First-principles data

TiPd5Si (titanium palladium silicide) [P4/mmm, no. 123], neutral interstitial palladium, 28-atom cell, from the pure elements / HSE06 hybrid DFT (remark: doubtful: it includes the strain energy of another functional's geometry) / formation energy 1.11 eV
Cd5ZnSTe5 [Pmm2, no. 25], neutral cadmium monovacancy (site 3 of 5), 24-atom cell, from the pure elements / r2SCAN+rVV10 / formation energy 2.76 eV